DFT results

| crystal | symmetry | functional | remark | activation energy for dissociative chemisorption of NH₃(g) (ML potential energies and geometries) [eV] |
|---|---|---|---|---|
| BaN₂Ta (0 0 1) | P4/nmm | PET-MAD, on structures that it relaxed and DFT didn't | on (001), with the saddle 0.07 eV below the gas | 0.00 |